With DFT-PBEsol, we obtain for a neutral Zr-on-Hf antisite in HfZr2N3 (P-6m2) (48-atom cell) a density of states within about 0.4 eV of the Fermi level of 0.246 states/eV per atom.
With HSEsol, we obtain for AuNaS2O8 (#14) a theoretical gap between filled and empty levels of 3.418 eV.